Crystal & Method & Ir-O separation at the saddle point for the dissociating bond [angstrom] & Transition-state imaginary-mode wavenumber with immobile slab atoms, sign dropped [cm-1] & Bader charge on the adsorbate in the transition state (net) [e] & Zero-point energy correction to the forward activation energy [eV] \\
\hline
the reaction IrO2* → IrO* + O* on Ir(100) & rev-vdW-DF2 & 2.30 & 218 & -0.66 & -0.02 \\